DFT (PBE) run on 3R-WS₂ (R3m, #160), two-dimensional (2D) nanosheet, 1-layer-thick film finished: electron affinity χ = 3.59 eV
DFT (PBEsol) run on ferroelectric LiTaO₃, (112̄0) face, 10.3 Å thick finished: electron affinity χ = 3.37 eV
PBE+D3(BJ) run on PbZnTe₂ (P6₃mc, #186), two-dimensional (2D) nanosheet, 2-layer stack (remark: doubtful) finished: electron affinity χ = 4.07 eV
DFT (r2SCAN) run on K₂PtF₆ (P3̄m1, #164), (101̄0) face, 20.4 Å thick finished: electron affinity χ = 3.38 eV
DFT (LDA) run on W₂S₃Se (P2/m, #10), two-dimensional (2D) nanosheet, 2-layer stack finished: electron affinity χ = 4.40 eV
DFT (PBE) run on InAlGa₂P₄ (Cm, #8), (010) face, 5.9 Å thick finished: electron affinity χ = 4.46 eV
HSE06@PBE run on LiZnP, thin (110)-oriented layer, roughly 8 Å in thickness, outermost Li sites occupied by Ag finished: electron affinity χ = 3.73 eV
DFT (PBE) run on α-Sn (Fd3̄m, #227), (110) face, H-capped slab of thickness 11.6 Å finished: electron affinity χ = 4.13 eV
DFT (PBE) run on ScIn2Al3N6 (P31m), (10-10) surface, 14.8 Å film finished: electron affinity χ = 3.64 eV
DFT (LDA) run on Ga₂TeSe (R3m, #160), two-dimensional (2D) nanosheet, 1-layer-thick film (remark: doubtful) finished: electron affinity χ = 4.18 eV
DFT (PBE) run on CoF₃ (R3̄c, #167), (101̄0) face, 7.4 Å thick (remark: not the ground state) finished: electron affinity χ = 7.74 eV
PW91 run on Te₅Se (C2, #5), (100) face, 17.5 Å thick finished: electron affinity χ = 4.71 eV
HSE06@PBE run on CdMgSSe (R3m, #160), (112̄0) face, 6.3 Å thick finished: electron affinity χ = 3.59 eV
DFT (LDA) run on WTe₂, two-dimensional (2D) nanosheet finished: electron affinity χ = 3.62 eV
hybrid DFT (HSE06) run on Mg₂CdZnO₄ (P3m1, #156), (112̄0) face, 8.4 Å thick finished: electron affinity χ = 3.69 eV
PBE0@PBE run on rhombohedral CsGeBr3 (R3m), (11-20) surface, 16.0 Å film finished: electron affinity χ = 2.90 eV
DFT (PBE) run on monoclinic ZrO2 (P21/c), (010) surface, 10.4 Å film (remark: doubtful: the cell's symmetry or starting geometry may have kept it from a lower structure) finished: electron affinity χ = 1.61 eV; vs expt.: ZrO2 (phase not stated): electron affinity 2.4 eV
DFT (r2SCAN) run on K₂PtC₂ (P3̄m1, #164), (112̄0) face, 10.4 Å thick finished: electron affinity χ = 1.47 eV
PBE0 run on CsLiCrO₄ (F4̄3m, #216), (110) face, 8.7 Å thick (remark: doubtful) finished: electron affinity χ = 3.57 eV
DFT (PBEsol) run on ScAlO3 perovskite (Pnma), (001) surface, 9.8 Å film finished: electron affinity χ = 2.79 eV
hybrid DFT (HSE06) run on Cd3SSe2 (Immm), (001) surface, 17.7 Å film finished: electron affinity χ = 5.16 eV
DFT (PBE) run on GeBi₂Te₄, two-dimensional (2D) nanosheet, in-plane strain ε_xx = ε_yy = +1% (remark: doubtful) finished: electron affinity χ = 4.88 eV
DFT (PBEsol) run on PbCl2-type ThS₂, (001) face, 4.3 Å thick finished: electron affinity χ = 3.82 eV
PBE+D4 run on Ga₂SeS (C2/m, #12), two-dimensional (2D) nanosheet, 2-layer stack finished: electron affinity χ = 3.94 eV
DFT (r2SCAN) run on HfO₂ (P4₂/nmc, #137), (100) face, 8.9 Å thick finished: electron affinity χ = 1.56 eV; vs expt.: HfO2 (phase not stated): electron affinity 2.7 eV
r²SCAN+rVV10 run on SnGeSeTe (Pm, #6), two-dimensional (2D) nanosheet, 2-layer stack (remark: doubtful) finished: electron affinity χ = 4.63 eV
PBE+D3(BJ) run on CdZnTe₂, thin (110)-oriented layer, thickness ≈ 9 Å finished: electron affinity χ = 3.22 eV
DFT (PBE) run on In₂GaAlO₆ (R3̄, #148), (112̄0) face, 7.9 Å thick finished: electron affinity χ = 5.18 eV
DFT (LDA) run on GaTe (R3m, #160), two-dimensional (2D) nanosheet, 1-layer-thick film finished: electron affinity χ = 3.98 eV
PBEsol+D3 run on Cd₅S₄Se (Imm2, #44), (100) face, 4.2 Å thick finished: electron affinity χ = 3.76 eV
DFT (LDA) run on ScAlN₂ (P4/mmm, #123), (110) face, 10.7 Å thick finished: electron affinity χ = 2.74 eV
vdW-DF run on Li₃As (Fm3̄m, #225), (110) face, 19.5 Å thick finished: electron affinity χ = 2.52 eV